{"formula": "Ni5Al3 in amorphous form", "case": "quenched from the melt, started from a ferromagnetic spin configuration", "xc": "LDA on PBEsol geometries", "remark": "a learned potential made the glass", "density of states at the Fermi level [states/(eV atom)]": 0.59, "energy above the Cmmm crystal [eV/atom]": 0.177}